Simulation summary

| Crystal | Symmetry | Case | Method | Remark | ⁹¹Zr dipolar hyperfine term T (A∥ = a_iso + 2T) [MHz] |
|---|---|---|---|---|---|
| monoclinic zirconia | - | O vacancy defect complexed with Cl replacing O, charge +2, spin 1/2, on the O site with 3 Zr at a mean 2.09 Å and the O site with 3 Zr at a mean 2.09 Å, about C1 symmetry, nucleus: Zr with 6 O at 2.03 to 2.29 Å and 1 Cl at 2.55 Å, 6.07 Å from the atom with the most spin | DD-PBE0 on HSE06 geometries | hardly checked against measurements for such a metal; the orbital term is left out, and may be large; the isotropic part lacks core polarization | -1.61 |
| ordered Hf₀.₅Zr₀.₅O₂ | Pc, monoclinic | W replacing Hf complexed with La replacing Zr, polar orthorhombic phase, Hf and Zr in alternate (001) planes, charge -1, spin 1, about C1 symmetry, nucleus: Zr with 7 O at 2.04 to 2.25 Å, 3.43 Å from the atom with the most spin | PBEsol on HSE06 geometries | hardly checked against measurements for such a metal; the isotropic part lacks core polarization | -0.30 |